* cubic AlSb (F-43m), beryllium on the aluminum sublattice at the Sb-core 30° Shockley partial dislocation, Burgers vector 1/6⟨112⟩, line along ⟨110⟩, glide plane (111), core structure: glide set, with its core atoms paired along the line, one defect per 17.5 Å of line: r2SCAN meta-GGA nearest-neighbour distance of Be in the bulk, charge state -1 2.50 Å, Lowdin charge of Be, bulk defect in charge state -1 1.30 e
* hexagonal GaN (P63mc), beryllium interstitial at an a-type edge dislocation threading along [0001], Burgers vector 1/3⟨11-20⟩, line along [0001], glide plane (1-100), core structure: 5/7 ring, one defect per 10.4 Å of line: r2SCAN meta-GGA nearest-neighbor distance of Be at the dislocation core, charge state 0 1.54 Å, Löwdin Q(Be), core site, charge state 0 1.58 e, separation between the most favourable binding site and the centre of the dislocation core in charge state 0 0.2 Å, excess Voronoi cell volume in the defect-free core at its preferred segregation site (charge state 0) -1.6 %
* cubic GaAs (F-43m), Be_Ga at the As-core Lomer edge dislocation, Burgers vector 1/2⟨110⟩, line along ⟨110⟩, glide plane (001), core structure: 5/7 ring, one defect per 16.0 Å of line: r2SCAN meta-GGA (remark: the crystal between the cell's cores is strongly sheared) nearest-neighbour distance of Be in the bulk, charge state -1 2.29 Å, Lowdin charge of Be, bulk defect in charge state -1 1.36 e